Formula & Symmetry & Theory & Total DOS at the Fermi energy calculated with SOC [per eV per atom] \\
\hline
K3Hg4 & Immm & r2SCAN meta-GGA & 0.43 \\